Computed values

crystal, space group, method, remark, E_form [eV per atom], lab value
rhombohedral TiS (titanium monosulfide), R3̄m, r2SCAN, doubtful: it includes the strain energy of another functional's geometry, -1.51, "TiS (NiAs type, P63/mmc): formation enthalpy = -271.96 kJ/mol, or -1.4093 eV/atom (298 K)"
monoclinic VHfSSe₃, Pm, PBE+D3(BJ), -, -1.03, -
HfZr4N5, I4/m, PBEsol, -, -1.97, -
hexagonal Pd₃Ir₃GeSi₂, P6̄, PBEsol, -, -0.47, -